Calculations on an O atom (neighbours Ga at 1.86 Å (which has 4 O), In at 2.15 Å (6 O), In at 2.35 Å (6 O), In at 2.45 Å (6 O)) in amorphous InGaZnO4 (cooled at 270 K/ps) (defect-free, quenched sample 1, 1 eV broadening, energy scale calibrated to ZnO's measured peak) with LAK with a full core hole on r2SCAN geometries (remark: such values missed their lab check; a learned potential made the glass) yield an O K-edge XAS peak position (5th of 5 peaks) of 546.7 eV.